Computed values

Within HSE06, potassium replacing gallium (K(Ga)) in GaN is found to have a closest potassium–nitrogen distance, charge state +1 of 2.35 Å, an off-center distance of the K dopant, charge state +1 of 0.07 Å, a closest potassium–nitrogen distance, charge state 0 of 2.34 Å, an off-center distance of the K dopant, charge state 0 of 0.11 Å, a closest potassium–nitrogen distance, charge state -1 of 2.30 Å and an off-center distance of the K dopant, charge state -1 of 0.16 Å.
Potassium replacing aluminum (K(Al)) in AlN was studied in HSE06 (remark: this charge state isn't settled), where its closest potassium–nitrogen distance, charge state -2 equals 2.35 Å and its off-center distance of the K dopant, charge state -2 equals 0.13 Å.
Within r2SCAN, K on In's site in InAl7N8 (Cm) (an ordered alloy) is found to have a closest potassium–nitrogen distance, charge state -1 of 2.25 Å, an off-center distance of the K dopant, charge state -1 of 0.23 Å, a closest potassium–nitrogen distance, charge state -2 of 2.33 Å and an off-center distance of the K dopant, charge state -2 of 0.17 Å.